Formula & Space group & Case & Functional & Remark & Result \\
\hline
clean (110) surface of molybdenum & - & C atom (bonded to 3 H and C; one of 2 alike) of intact adsorbed iPrOH, adsorption density 0.89 nm⁻² & r2SCAN+rVV10 & - & C-H bond distance 1.09 Å; bonded C–C distance 1.51 Å; height h above the top non-H atom of the adsorbate-free slab 3.9 Å \\
N on O's site with added H near the interface of amorphous SiO2 on amorphous InGaZnO4 (model 2) & - & 1.5 Å into the amorphous InGaZnO4 from interface 1 & HISS & one site in one model; the passivant doesn't stay bonded at the defect; a nearby site is lower; a lower state of another sort isn't counted; includes a wider rearrangement of the stack; an unsure charge correction; its depth differs with its charge; the same calculation in HSE06 missed its lab check & thermodynamic transition level ε(+4/0) relative to the valence band maximum of amorphous InGaZnO4 2.00 eV \\
3C-SiC & F-43m & calcium at the carbon position (CaC), charge state +3, 1 unpaired electron, off-center Ca, free-carrier scattering neglected, defect concentration 1×10²⁰ cm⁻³ & PBEsol (partly with r2SCAN force constants) + T-matrix and Boltzmann transport & the same calculation in r2SCAN missed its lab check on dopants that give free carriers; the defect's scattering is probably a little low; leaves out scattering by the defect's spin or reorientation; from a small supercell, whose images affect the defect strongly & average inverse phonon lifetime due to defects at 2 THz 1.1 ns⁻¹; average inverse phonon lifetime due to defects at 3 THz 100 ns⁻¹; average inverse phonon lifetime due to defects at 4 THz 59 ns⁻¹; average inverse phonon lifetime due to defects at 6 THz 150 ns⁻¹; average inverse phonon lifetime due to defects at 8 THz 200 ns⁻¹; average inverse phonon lifetime due to defects at 12 THz 190 ns⁻¹ \\
gas-phase dissociative ionization e⁻ + TiCl3(OEt) → TiCl2(OEt)⁺ + Cl + 2 e⁻ & - & - & ωB97M-V//ωB97X-D3(BJ) & not checked against measurements & thermodynamic threshold (T = 0 K) 12.03 eV \\
splitting of the silicon–oxygen bond in Si(OH)3-OH by the joint action of HF and the H3O⁺ cation in water & - & 3 extra explicit H2O, [preassociated etchant] = 1 M, associative mechanism & DLPNO-CCSD(T)/CBS//B3LYP-D4 plus ωB97M-V/SMD solvation & this method missed its lab check; the change with temperature is unreliable & base-10 logarithm of the per-bond Eyring rate in s⁻¹ at 80 °C and a pre-associated etchant concentration of 1 mol L⁻¹ 1.3 \\
AlH2I on Al/Ni-terminated NiAl(110) & - & - & r2SCAN+rVV10//rev-vdW-DF2 & the same calculation in rev-vdW-DF2 missed its lab check on binding energies & ΔG of adsorption at 200 °C and a pressure of 10 Pa, harmonic adsorbate model -1.13 eV; ΔG of adsorption at 300 °C and a pressure of 10 Pa, harmonic adsorbate model -0.87 eV; ΔG of adsorption at 400 °C and a pressure of 10 Pa, harmonic adsorbate model -0.60 eV \\
monoclinic Ga2O3 & - & carbon–carbon defect pair (CO–CO), charge -1, spin 1/2, on the O site with 3 Ga at a mean 1.87 Å and the O site with 3 Ga at a mean 1.87 Å, about C2h symmetry, nucleus: Ga with 5 O at 1.96 to 2.25 Å and 1 C at 1.99 Å, 1.99 Å from the atom with the most spin, mean of 2 alike & DFT-HSE06 & the isotropic part lacks core polarization & Fermi contact term for ⁶⁹Ga -87.7 MHz; axial hyperfine coupling constant b of ⁶⁹Ga (with A∥ = a + 2b) 1.60 MHz \\
Ge–H bond-breaking reaction of SiGe with HF in aqueous media (cluster model: Ge(SiH3)2(OH)–H) & - & 3 additional explicit water molecules, 1 M etchant, associative mechanism & PBE0-D3(BJ)/SMD//B3LYP-D4 & this method missed its lab check & ΔG of the reactant complex vs. separated reactants (25 °C) 13.4 kJ mol⁻¹; Gibbs energy change at 25 °C on going from the separated reactants to transition state 1 (Ge-F formation accompanied by 4 H transfers) 63.2 kJ mol⁻¹; relative Gibbs energy of the intermediate adduct (25 °C, separated reactants taken as zero) 15.5 kJ mol⁻¹; ΔG(separated reactants → TS2) at 25 °C (4 H transfers with Ge–H bond breaking) 117.6 kJ mol⁻¹; G_rel of the product complex (25 °C, reference: infinitely separated reactants) 5.7 kJ mol⁻¹ \\
CaMgPd & Pnma & r2SCAN-relaxed structure, b < a < c & r2SCAN with spin–orbit coupling & - & G/A (ballistic) across (001) 0.409 ×10¹⁵ S/m²; G/A (ballistic) across (100) 0.429 ×10¹⁵ S/m²; G/A (ballistic) across (010) 0.449 ×10¹⁵ S/m²; G/A (ballistic) across (110) 0.482 ×10¹⁵ S/m²; G/A (ballistic) across (101) 0.422 ×10¹⁵ S/m²; G/A (ballistic) across (011) 0.461 ×10¹⁵ S/m² \\
Cu2O(100) with 5.6 bridging OH/nm² (model of native copper oxide) & - & reaction O-H* + MoCl5 → O-MoCl4* + HCl, simulation cell cross-section 1.43 nm² & rev-vdW-DF2//r2SCAN+rVV10 & r2SCAN+rVV10 missed its lab check on barriers; a lower path may exist; an electron probably moves on adsorption; includes a rearrangement of the surface & Ea from the adsorbed state 0.36 eV \\
gas-phase reaction Al(Me-amd)(CH3)2 → AlH(CH3)2 + CH3NC(CH3)NCH2 & - & Me-amd: N,N'-dimethylacetamidinate & r2SCAN-D4//ωB97M-V & the same calculation in ωB97M-V missed its lab check on main-group barriers; the saddle lies below the separated products; a bond opens before this saddle, over an unknown barrier & enthalpy of activation at 298 K for a single step 188.6 kJ mol⁻¹ \\
aminated m-HfO2(001) with 3.8 bridging NH2/nm² and 3.8 bridging OH/nm² & - & surface Hf atom (bonded to 5 O and N, and to Cl of the adsorbate; 1.2 Å below the adsorbate-free surface's top heavy atom) beside reacted SiMe3Cl (split into C3H9Si (on N) and Cl (on Hf)), adsorption density 0.95 nm⁻² & PBEsol ΔSCF on r2SCAN+rVV10 geometries & its lab check passed, but had no case like this; the surface is metastable, as it has a lower form; other products may be lower; less sure for a transition metal in a compound & hafnium 4f7/2 core-electron binding energy shift (ΔCEBE) from the same level in the substrate -0.22 eV \\
sublimation Ag2(C10H19N2)2(s) → Ag2(C10H19N2)2(g) (C10H19N2 has SMILES CC(C)(C)N=C1CCC(C)(C)[N-]1) & - & molecular solid crystallizing in P21/c, primitive cell containing 2 formula units & r2SCAN+rVV10//rev-vdW-DF2 & the same calculation in rev-vdW-DF2 missed its lab check on differences between like compounds & electronic sublimation energy (no vibrational corrections) 169.0 kJ mol⁻¹; enthalpy of sublimation at 298 K, estimated as the static sublimation energy minus 2RT 164.0 kJ mol⁻¹ \\
Y3Ag3Ga8 & Immm & r2SCAN structure, axes a < b < c & r2SCAN with spin–orbit coupling & - & G/A (ballistic) across (111) 0.240 ×10¹⁵ S/m² \\
gaseous MoF4(NH2) & - & name: amidotetrafluoromolybdenum & ωB97X-D3(BJ) & - & largest F–Mo–N bond angle 113 degrees \\
P–Tc pair (neutral atoms, isolated) & - & lowest-energy state found, with respect to the isolated atoms & scalar-relativistic PBE0 & not checked against measurements & interaction energy at a separation of 0.2 Å 11588.1 eV; interaction energy at a separation of 0.25 Å 7093.9 eV; interaction energy at a separation of 0.3 Å 4653.7 eV; interaction energy at a separation of 0.35 Å 3238.0 eV; interaction energy at a separation of 0.4 Å 2311.6 eV; interaction energy at a separation of 0.45 Å 1649.6 eV \\
Si vacancy near the interface of SiO2 on 4H-SiC(11-20) & - & 4-fold C-coordinated site in 4H-SiC, 5.3 Å away from interface 2 & TASK & one site in one model; shallow levels aren't counted; the defect moves or rebonds away from this site & trap charge state in equilibrium with EF at Ev of 4H-SiC 2 e; equilibrium defect charge with EF aligned to the bottom of the conduction band of 4H-SiC -3 e \\
TaC & Fm-3m & Pt impurity, rich conditions defined by equilibrium with the elemental solids or by vacancy formation energies falling to zero, other intermetallic or compound phases disregarded & PBEsol on r2SCAN geometries & the same calculation in r2SCAN missed its lab check & Q (V_C mechanism, equilibrium, Ta-rich, from the most stable site) 3.23 eV; equilibrium activation energy Q for diffusion via C vacancies in the C-rich limit, measured from its lowest-energy site 3.79 eV \\
InP & - & lithium at the indium position (LiIn), total magnetic moment 1 μB for q = -1 and 0 μB for q = -2 & DFT-HSE06 & from an extrapolated curve; such barriers missed their lab check, and real ones can be far lower & non-radiative electron-capture barrier by Marcus theory, starting from charge state -1 0.52 eV; classical hole trapping barrier from configuration-coordinate potential energy curves, defect charge -2 before capture 0.01 eV; Marcus barrier height for hole trapping at the defect with charge -2 0.00 eV \\
oxygen interstitial in a-In2O3 & - & at a site where it rests at charge 0 as a peroxide ion, with O bonded to In at 2.20 Å, In at 2.49 Å, In at 2.58 Å, In at 2.65 Å, and O bonded to In at 2.21 Å, In at 2.27 Å, In at 2.31 Å, Fermi level at the conduction band minimum, against ½O2 & DD-PBE0 & a learned potential made the glass; not checked against measurements, and a related check on crystals missed; a single hole may be bound too weakly; one site in one model & E^f (q = -1) 1.04 eV \\
bare ruthenium(0001) & - & reaction [C2H3O2]* + HfCp(NMe2)3 → NMe2* + [C2H3O2]Hf(C5H5)(NMe2)2* (HfCp(NMe2)3 = (cyclopentadienyl)tris(dimethylamido)hafnium) at a full inhibitor layer of acetic acid (bound by AcOH → C2H3O2* + ½ H2; 7.6 per nm²), less one molecule per cell,, simulation cell cross-section 1.57 nm² & r2SCAN+rVV10 & not checked against measurements; from a constrained structure, not a true saddle & transition-state energy relative to the separated reactants 3.15 eV; Ea from the adsorbed state 3.81 eV \\
gaseous Al(C5Me5)Me2⁺ & - & doublet, cation of: dimethyl(pentamethylcyclopentadienyl)aluminium & ωB97X-D3(BJ) & - & zero-point energy EZP 8.018 eV \\
formation of TiI3 and HI from TiI4 and a free H atom via gas-phase abstraction & - & - & CCSD(T)//ωB97X-D3(BJ) & the same calculation in ωB97M-V missed its lab check on transition metals' reaction enthalpies & ΔH of reaction at 298 K -49.8 kJ mol⁻¹ \\
amorphous SiO2 with 4.1×10¹⁴ OH/cm² & - & reaction O-H* + Hf(MeCp)2Me(OMe) → O-Hf(MeCp)2Me* + MeOH (Hf(MeCp)2Me(OMe) = methoxo(methyl)bis(methylcyclopentadienyl)hafnium) at a full inhibitor layer of butylphosphonic acid (bound by BuPO3H2 + OH* → PC4H10O3* + H2O; 3.4 per nm²), 1.45 nm² supercell, gas pressure 10 Pa & transition-state theory on ωB97M-V//r2SCAN+rVV10 & not checked against measurements; a higher saddle may lie on the way; a spectator ligand has slipped on or left its metal; an unconfirmed saddle; one patch of a glass that a learned potential made; the slab has a lower form; with estimated vibrations & log10(k/s⁻¹) from the adsorbed state at 250 °C -20.0 \\
Si & - & sodium–tin defect pair (Na_{i}–Sn_{Si}), charge +1, atom: Sn with 4 Si at 2.52 to 2.62 Å and 1 Na at 2.83 Å, part of the defect & HSE06 ΔSCF on r2SCAN geometries & such values missed their lab check, which had only other elements; one k-point can split like atoms by about 0.3 eV & ΔEB(Sn 3d) relative to Sn_Si (q = 0) 0.40 eV \\
S substituting for Ru at the metastable form of the coincidence interface of RuAl(110) with O-terminated α-quartz SiO2(0001) & - & substituting for Ru 0.7 Å from the interface plane, one solute atom per 1.26 nm², matched at 10:6 surface cells, rotated by 0°, SiO2 strained by 1.1% and -1% & DFT-r2SCAN & not checked against measurements; an idealized interface, with no sites tried inside the SiO2; the partner has distorted; the clean interface may be only metastable; a lower, rearranged form isn't counted; the host has moments that may be an artifact; the interface was relaxed in a higher electronic state; the solute relaxes over 1 Å off that site & segregation energy E_seg (zero: solute substituting in bulk RuAl, negative: bound) -2.49 eV \\
MgO & Fm-3m & interstitial O, in its lowest form at each charge & DFT-r2SCAN & not checked against measurements & relaxation volume of the defect with charge 0 13.9 Å3; rate of change of formation energy with (001) in-plane biaxial tensile strain at charge 0 -201 meV/%; dE_f/dε for uniaxial stress ∥ [110] (ε > 0 in tension, q = 0, min. over orientations) -132 meV/%; maximum ∂E_form/∂ε over orientations, uniaxial tension along [110] with lateral relaxation, charge state 0 -58 meV/% \\
Ga–Ta pair (neutral atoms, isolated) & - & lowest-energy state found, separate α and β spatial orbitals & scalar-relativistic LDA & unlike r2SCAN's & net unpaired electron count at an internuclear distance of 0.35 Å 0.00; net unpaired electron count at an internuclear distance of 1.6 Å 0.00; net unpaired electron count at an internuclear distance of 1.8 Å 0.00; net unpaired electron count at an internuclear distance of 2 Å 0.00; net unpaired electron count at an internuclear distance of 2.2 Å 4 \\
polar orthorhombic (Pca21) HfO2 with Mn on 6.25% of the cation sites and compensating vacancies on 3.12% of the O sites & - & fully relaxed, single Hf30Mn2O62 SQS & DFT-r2SCAN & not checked against measurements & a-axis lattice parameter 5.239 Å; unit-cell edge b 5.024 Å; cell length c 5.086 Å \\
amorphous multicomponent oxide with In, Ga and Zn cations in a mole ratio of 4:2:3 & - & O atom (bonded to 1 In, 1 Ga and 2 Zn; 3.12 Å from the defect) at interstitial H (charge +1; as a hydroxyl; nearest metals Zn at 2.3 Å, In at 2.4 Å, Ga at 2.5 Å, Zn at 2.7 Å and In at 3.0 Å) & LAK on r2SCAN geometries & such values missed their lab check; a learned potential made the glass; includes a lasting rearrangement of the glass & ¹⁷O quadrupole coupling C_Q (eQV_zz/h) 2.57 MHz \\
germanium dangling bond with two O back-bonds and one Ge back-bond near the GeO2/Ge(001) interface (model no. 2) & - & 1.1 Å into the amorphous GeO2 from interface 1, total charge 0, reaction: Ge• + HF → Ge-F + H & RPBE + transition-state theory with a kT/h prefactor & one path at one site in one model; a route with other bond changes is lower; an end point may not be fully relaxed; more than one step, with one saddle converged; not checked against measurements & log10 kr (s⁻¹, ZPE-corrected, T = 125 °C) 6.9; log10 kr (s⁻¹, ZPE-corrected, T = 400 °C) 9.6 \\
atomic I adsorbed on Hf/N-terminated HfN(100) & - & - & RPBE//rev-vdW-DF2 & the same calculation in rev-vdW-DF2 missed its lab check; the program warned about an electronic state & ΔE_ads (negative for stable adsorption) -3.36 eV; formation energy relative to HI(g) and H2(g) -2.33 eV \\